Simulation summary

In5Ga2Sb3As4 in R3m, no. 160, [0001] axis strained uniaxially by -2.4% by HSE06 → ΔE vs. the undeformed cell 4.786 meV per atom, uniaxial tensile stress (negative in compression) -2.162 GPa
Al2BP3 in Imm2, +2.25% biaxial strain in the (001) plane by LDA → ΔE vs. the undeformed cell 9.052 meV per atom, average in-plane stress (tensile positive) 3.755 GPa
wolframite indium tantalate in P2/c, no. 13, under biaxial strain of +0.5% in the (001) plane by PBEsol → ΔE vs. the undeformed cell 0.534 meV per atom, average in-plane stress (tensile positive) 1.408 GPa
Mg2Cd2STe3 in Cm, no. 8, under biaxial strain of -1.2% in the (001) plane by PET-MAD-S 1.6 (machine-learned potential) → ΔE vs. the undeformed cell 1.479 meV per atom, average in-plane stress (tensile positive) -0.631 GPa
pyrite-type GeN2, under biaxial strain of +1.5% in the (001) plane by SevenNet-l3i5+D3(BJ) (machine-learned potential) → ΔE vs. the undeformed cell 6.206 meV per atom, average in-plane stress (tensile positive) 7.207 GPa
InMoO4F in C2/m, +1.5% uniaxial strain along [001] by PBEsol → ΔE vs. the undeformed cell 0.104 meV per atom, uniaxial tensile stress (negative in compression) 0.152 GPa
SrCu2Te2 in I4/mmm, no. 139, [100] axis strained uniaxially by +2.4% by r²SCAN → ΔE vs. the undeformed cell 3.903 meV per atom, uniaxial tensile stress (negative in compression) 2.106 GPa
Na2Bi2O2SSe in P4mm, no. 99, [001] axis strained uniaxially by -1.5% by LDA → ΔE vs. the undeformed cell 0.903 meV per atom, uniaxial tensile stress (negative in compression) -1.022 GPa
ZnSnP2 (zinc tin phosphide) in P-4m2, no. 115, under biaxial strain of +1% in the (001) plane by MS2 → ΔE vs. the undeformed cell 1.356 meV per atom, average in-plane stress (tensile positive) 1.098 GPa
delafossite silver aluminate in R-3m, no. 166, under biaxial strain of +1.6% in the (10-10) plane by B1WC → ΔE vs. the undeformed cell 7.118 meV per atom, average in-plane stress (tensile positive) 6.763 GPa
MnPd5 in P-62m, no. 189, applied [1-100]–[11-20] shear of +6.75% by PET-OMat-S (machine-learned potential) (remark: not the ground state) → ΔE vs. the undeformed cell 9.029 meV per atom, shearing stress (τ) 2.661 GPa
Al3B3As4Sb2 in P3m1, no. 156, under biaxial strain of +1.5% in the (0001) plane, other dimensions fixed by PBEsol (remark: doubtful: the k-mesh, or the interpolation on it, may be too coarse) → ΔE vs. the undeformed cell 3.607 meV per atom, average in-plane stress (tensile positive) 1.982 GPa
NaBi2TaO6 in R3, no. 146, under biaxial strain of +3% in the (10-10) plane by PBEsol → ΔE vs. the undeformed cell 6.295 meV per atom, average in-plane stress (tensile positive) 2.276 GPa
Ga2AlP2As in I-4m2, -2.25% biaxial strain in the (001) plane, other dimensions held by PBEsol → ΔE vs. the undeformed cell 13.58 meV per atom, average in-plane stress (tensile positive) -4.577 GPa
MgZn5S3Se3 in P3m1, no. 156, under biaxial strain of +2.4% in the (0001) plane by PBEsol → ΔE vs. the undeformed cell 9.562 meV per atom, average in-plane stress (tensile positive) 2.898 GPa
In2Ga3As4Sb in R3m, no. 160, under biaxial strain of +2% in the (0001) plane, other dimensions fixed by GFN1-xTB (tight binding) → ΔE vs. the undeformed cell 7.311 meV per atom, average in-plane stress (tensile positive) 2.144 GPa
Ba2ZnF6 in P-3m1, +1.5% uniaxial strain along [0001] by SevenNet-0 (machine-learned potential) → ΔE vs. the undeformed cell 0.721 meV per atom, uniaxial tensile stress (negative in compression) 1.010 GPa
rutile GeO2 in P42/mnm, +3.6% shear strain between [001] and [100] by rigid-ion Morse (force field) → ΔE vs. the undeformed cell 6.426 meV per atom, shearing stress (τ) 6.076 GPa
GeSe2 in I-42d, +3% biaxial strain in the (110) plane by rVV10 (remark: doubtful: it relaxed to a cell whose proportions differ from the given one's by over 8%) → ΔE vs. the undeformed cell 6.828 meV per atom, average in-plane stress (tensile positive) 1.306 GPa
Mg2C3 (magnesium sesquicarbide) in Pnnm, no. 58, under biaxial strain of -3.6% in the (001) plane, other dimensions fixed by PBEsol → ΔE vs. the undeformed cell 26.85 meV per atom, average in-plane stress (tensile positive) -10.11 GPa
phenacite-type germanium nitride, under biaxial strain of -3% in the (10-10) plane by r²SCAN → ΔE vs. the undeformed cell 26.64 meV per atom, average in-plane stress (tensile positive) -11.86 GPa
Ga2Al5P4Sb3 in R3m, +1.5% biaxial strain in the (11-20) plane by r2SCAN+rVV10 → ΔE vs. the undeformed cell 5.110 meV per atom, average in-plane stress (tensile positive) 2.246 GPa
ilmenite-type magnesium metagermanate, under biaxial strain of +1.5% in the (10-10) plane by rigid-ion Morse (force field) → ΔE vs. the undeformed cell 4.729 meV per atom, average in-plane stress (tensile positive) 4.908 GPa
cubic Ca2Sn in Fm-3m, +2% uniaxial strain along [001], other dimensions held by r²SCAN → ΔE vs. the undeformed cell 2.933 meV per atom, uniaxial tensile stress (negative in compression) 1.351 GPa